Simulation summary

Q: What does r2SCAN+rVV10 give for the reaction Al-O + HF → Al-F + H-O of one molecule with one Al-O bond in MgAl₂O₄ with an amorphous structure (at one 1.84 Å bond picked for a low transition state, with the attacked Al bonded to 5 O, and the leaving O to 2 Al and 1 Mg at angles of 94° and 141° to the bond, with the molecule beside it, before it reacts) (remark: a learned potential made the glass)?
A: The leaving-group distance d(Al–O_lg) at the attacked Al is 1.84 angstrom, the separation between the Al under attack and the incoming molecule's F is 3.12 angstrom, the separation of the migrating hydrogen from the molecule-derived fluorine is 0.97 angstrom and the distance d(O–H) between the leaving and transferred atoms is 3.18 angstrom.

Q: What does r2SCAN+rVV10 give for the reaction Al-O + HCl → Al-Cl + H-O of one molecule with one Al-O bond in Al₂SiO₅ with an amorphous structure (after reaction at a single typical 1.91 Å bond, target Al originally 6-fold coordinated by O, leaving O 3-fold by Al at 95° and 164° to the bond) (remark: a learned potential made the glass; other bonds change too; the molecule falls apart with no barrier)?
A: The leaving-group distance d(Al–O_lg) at the attacked Al is 3.31 angstrom, the separation between the Al under attack and the incoming molecule's Cl is 2.35 angstrom, the separation of the migrating hydrogen from the molecule-derived chlorine is 2.34 angstrom and the distance d(O–H) between the leaving and transferred atoms is 0.97 angstrom.